Calculated properties

Compound, Case, Functional, Remark, ¹¹⁵In NMR quadrupolar coupling parameter C_Q [MHz], Quadrupolar asymmetry parameter ηQ
InGaZnO4 in the amorphous phase, "In atom (bonded to 6 O; 2.67 Å from the defect) at interstitial H (charge -1; as a hydroxyl; nearest metals Zn at 2.4 Å, Zn at 2.4 Å, Zn at 2.5 Å, In at 2.7 Å and Ga at 2.8 Å)", r²SCAN, "such values missed their lab check, which had only other elements; a learned potential made the glass; metals trap two of the electrons, and in HSE06 such forms are almost never as stable as charge +1; includes a lasting rearrangement of the glass", -245, 0.13